Computed values

r2SCAN+rVV10 run on clean Pt(111), bis(dimethylamino)dimethylsilane adsorbed, 1.07 nm² periodic slab model (remark: its electronic state is in doubt) finished: shortest N–Pt distance between the molecule and the surface (N in the molecule, Pt in the surface) = 2.23 Å, Δd_max(Si–N)/d_0 upon adsorption = 5 %, net Bader charge of the adsorbed molecule = 0.39 e